Computed values

## Rb3ClBr2 [P-3m1], at 0.5 GPa
DFT-PBEsol results
V/N: 37 Å³ per atom

## CoPt2NiSi2 [R3m], (0001)-plane biaxial strain: +1.5%
DFT (r2SCAN) results
V/N: 14 Å³ per atom